amorphous InGaZnO_x (In/Ga/Zn molar ratio 4/2/3), hydroxyl's O at interstitial H (charge +1) | LAK ΔSCF on r2SCAN geometries (remark: a learned potential made the glass; some sites aren't minima in HSE06; some sites include a lasting rearrangement of the glass) | 1σ scatter in ΔE_B(O 1s) over 23 sites: 0.36 eV
amorphous In-Ga-Zn oxide (In:Ga:Zn = 1:4:1), metal atom (of those within 4 Å) whose 1s level changes most at an O vacancy (charge +2) | LAK ΔSCF on r2SCAN geometries (remark: not checked against measurements; a learned potential made the glass; without the cell's charged background, about 0.2 eV higher per unit of positive charge; some sites include a lasting rearrangement of the glass) | mean shift in Ga 2p core-electron binding energy (ΔCEBE) across 6 sites where the atom is gallium, measured from that element's average in the defect-free film: 0.58 eV | minimum Ga 2p core-level binding-energy shift over 6 Ga sites (relative to the Ga mean in the defect-free film): 0.13 eV | maximum ΔE_B(Ga 2p) over 6 Ga-occupied sites, referenced to the mean for Ga in the defect-free film: 0.89 eV